## adsorbate-free Pt (111) facet, surface Pt atom (bonded to 9 Pt, and to O of the adsorbate; level with the adsorbate-free surface's top heavy atom) beside intact adsorbed hexafluoroacetylacetone (enol), coverage 0.94 per nm²
PBEsol ΔSCF on r²SCAN+rVV10 geometries results
remark: its lab check passed, but had no case like this
Pt 4f7/2 core-level binding energy relative to EF (calibrated against one experimental peak): 71.23 eV
Pt 4f7/2 CLS relative to the substrate component: 0.17 eV